Mg$_3$NiPt$_{12}$ [No. 123]; DFT-r2SCAN; average volume per atom 14.9 Å3/atom